1. CrMoO6 in P4212: SevenNet-0 (machine-learned potential) minimum optical phonon frequency ω_min at the Γ point (imaginary modes negative) -339.4 cm^-1
2. C3Si2 in I-4m2, [001] axis strained uniaxially by -1.2%: PBEsol minimum optical phonon frequency ω_min at the Γ point (imaginary modes negative) 225.2 cm^-1
3. ordered Mg0.5Zn0.5O in P-4m2, -1.5% (001) biaxial strain: PBE minimum optical phonon frequency ω_min at the Γ point (imaginary modes negative) 173.1 cm^-1, ε∞ (isotropic average) 3.754
4. InTh2 in I4/mcm: r2SCAN minimum optical phonon frequency ω_min at the Γ point (imaginary modes negative) 55.01 cm^-1
5. AgF6InNa2 in Fm-3m: PBEsol minimum optical phonon frequency ω_min at the Γ point (imaginary modes negative) -131.9 cm^-1, optical birefringence (extraordinary minus ordinary) 0.000
6. HLiNb2O6 in R3: MACE-MPA-0 (machine-learned potential) minimum optical phonon frequency ω_min at the Γ point (imaginary modes negative) -1350 cm^-1
7. KZnP in P63/mmc: r2SCAN minimum optical phonon frequency ω_min at the Γ point (imaginary modes negative) 60.15 cm^-1
8. Nb2P3Ta in Immm: MACE-MPA-0 (machine-learned potential) minimum optical phonon frequency ω_min at the Γ point (imaginary modes negative) -80.68 cm^-1
9. Mg4O8PbSi in F-43m: optB88-vdW minimum optical phonon frequency ω_min at the Γ point (imaginary modes negative) 121.3 cm^-1
10. CGeSn2 in Pm: PET-OMat-S (machine-learned potential) minimum optical phonon frequency ω_min at the Γ point (imaginary modes negative) 21.66 cm^-1
11. wurtzite magnesium selenide in P63mc, shear strain of +5.4% between the [0001] and [11-20] directions: PBEsol minimum optical phonon frequency ω_min at the Γ point (imaginary modes negative) 53.92 cm^-1, ε∞ (isotropic average) 4.741, directionally averaged long-wavelength refractive index 2.177; vs expt.: unstrained MgSe (rock salt, Fm-3m): electronic permittivity 5.9, refractive index 2.44 (at 589 nm)
12. AsGaInP in Pmm2: PBEsol minimum optical phonon frequency ω_min at the Γ point (imaginary modes negative) 67.07 cm^-1